- ordered AlP0.5Sb0.5 [Ama2, no. 40]: HSE enthalpy of formation -0.4 eV atom⁻¹
- MoTiNbS6 [P3m1, no. 156], biaxially strained by -1% in the (0001) plane: optB86b-vdW (remark: doubtful: the average over energy may be far from the value at the Fermi level itself, and can even change the other way) DOS near E_F (about ±0.2 eV) 0.444 states/eV per atom
- Ag3Nb [Fm-3m, no. 225]: HSE theoretical energy band gap 0.0 eV
- RuNaO3 [P21/c, no. 14]: GGA-PBEsol lowest Γ-point phonon frequency excluding acoustic modes (imaginary reported as negative) 26.02 cm^-1